Calculated properties

The reaction O-H* + Ru(acac)3 → O-Ru(acac)2* + Hacac (Ru(acac)3 = tris(acetylacetonato)ruthenium) at a full inhibitor layer of bis(dimethylamino)dimethylsilane (bound by SiMe2(NMe2)2 + H* → SiC4H12N* + C2H7N; 2.1 per nm²), less one molecule per cell, on a-SiO2 (4.1 OH/nm²) (10 Pa gas pressure, 1.45 nm² cell) was studied in transition-state theory on rev-vdW-DF2//r²SCAN+rVV10 (remark: not checked against measurements; one patch of a glass that a learned potential made; the reference layer relaxed to a lower form; the slab has a lower form; with estimated vibrations), where its Arrhenius activation energy at 250 °C, relative to the adsorbed state equals 1.33 eV, its log10 of the rate constant from the adsorbed state in s⁻¹ at 250 °C equals -2.2, its log10(k_rev/s⁻¹) at 250 °C equals 8.2, its −k_B d ln k_des/d(1/T) of the gaseous product at 250 °C equals 0.94 eV, its lg(k_des/s⁻¹) for gaseous product desorption, T = 250 °C equals 8.6 and its log10 of the reaction probability at 250 °C equals -12.2.
The point defect Va(Sr) in antiferrodistortive TiSrO3 (charge -1, spin 1/2, about C1 symmetry, nucleus: Sr with 12 O at 2.63 to 2.88 Å, 2.78 Å from the atom with the most spin) was studied in PBEsol on HSE06 geometries (remark: this charge is never the stable one; some of the distortion may be the host's own; the isotropic part lacks core polarization), where its ⁸⁷Sr Fermi contact constant a equals 0.88 MHz and its axial part (A∥ − A_iso)/2 of the ⁸⁷Sr hyperfine interaction equals -0.05 MHz.
Within transition-state theory on optB88-vdW//r²SCAN+rVV10, the reaction Ru(tmm)(CO)3 → Ru(tmm)(CO)2* + CO* (Ru(tmm)(CO)3 = tricarbonyl(trimethylenemethane)ruthenium) at a full inhibitor layer of butylphosphonic acid (bound by BuPO3H2 → PC4H10O3* + ½ H2; 5.9 per nm²), less one molecule per cell, on clean (110) facet of Mo (10 Pa gas pressure, 1.54 nm² cell) (remark: not checked against measurements; a structure isn't fully relaxed; from a constrained structure, not a true saddle; the inhibitors move aside, over an unknown barrier; the reference layer relaxed to a lower form; with estimated vibrations) is found to have a log10 of the rate constant from the adsorbed state in s⁻¹ at 250 °C of -56.0.
The point defect Si(In) in monoclinic ordered In0.125Al0.875N (Cm) (ordered phase of the alloy) was studied in DD-RSH-CAM, where its r_min(Si–N), charge state q = +1 equals 1.77 Å and its off-center distance of the Si dopant, charge state +1 equals 0.03 Å.